{"formula": "a-SiO2 (4.1 OH/nm²)", "case": "reaction O-[C4H12NSi]* + Ru(dmpd)2 → O-Ru(dmpd)* + [C4H12NSi]dmpd (Ru(dmpd)2 = bis(2,4-dimethylpentadienyl)ruthenium) at a full inhibitor layer of bis(dimethylamino)dimethylsilane (bound by SiMe2(NMe2)2 + H* → SiC4H12N* + C2H7N; 2.1 per nm²), less one molecule per cell,, surface cell area 1.45 nm²", "xc": "ωB97M-V//r2SCAN+rVV10", "remark": "not checked against measurements; from a constrained structure, not a true saddle; one patch of a glass that a learned potential made; the reference layer relaxed to a lower form; the slab has a lower form", "TS energy relative to separated reactants [eV]": 3.74, "activation barrier relative to the adsorbed state [eV]": 4.63}